When a C atom (bonded to 1 C at 1.65 Å and 3 Si at 1.91 to 1.94 Å; 1.3 Å from the defect's centre; 1.3 Å into the 4H-SiC from the interface at the Si face (0001) of 4H-SiC) at a regular C-C bond with added O (charge 0; 0.5 Å into the 4H-SiC from the interface at the Si face (0001) of 4H-SiC) in a stack of SiO2 on the polar faces of 4H-SiC (model 4) is calculated with HSE06 ΔSCF (remark: atoms' shifts narrowly missed their lab check; one small model of the interface; a bond of the stack has broken; the named bond stays whole, and another breaks), the C 1s binding energy shift with respect to the same atom without the defect is -0.06 eV.
When a C atom (in C9H21O3Ti; bonded to H, O and 2 C; one of 3 alike) of the adsorbed product of the step O-H* + Ti(OiPr)4 → O-Ti(OiPr)3* + iPrOH on ZrO₂(001) (monoclinic, hydroxylated, bridging OH at 7.5 nm⁻²) (surface concentration Γ = 0.93 nm⁻²) is calculated with PBEsol ΔSCF on r2SCAN+rVV10 geometries (remark: not checked against measurements; the product may have lower forms), the core-level C 1s binding-energy shift (relative to C bonded to H, O and 2 C in gaseous Ti(OiPr)4) is -0.44 eV.